Formula; Case; Theory; Remark; Energy of the initial structure minus the summed energies of a lone neutral dangling bond, a gas-phase H2 molecule and a hole at the Si0.25Ge0.75 VB maximum [eV]; Saddle-point energy referenced to the lone neutral dangling bond, a free H2 molecule and a hole at the Si0.25Ge0.75 VBM [eV]; Final-state energy relative to the isolated neutral dangling bond, gas-phase H2 and a hole at the Si0.25Ge0.75 VBM [eV]
Ge dangling-bond centre with two Ge and one Si neighbours near the interface of SiO2 and relaxed Si0.25Ge0.75(001); 0.5 Å into the Si0.25Ge0.75 from interface 2, total charge +1, reaction: Ge-H + H in a bond of the channel → bare Ge + H2; HSE; "one path at one site in one model; this method missed its lab check"; -0.20; 1.22; 0.49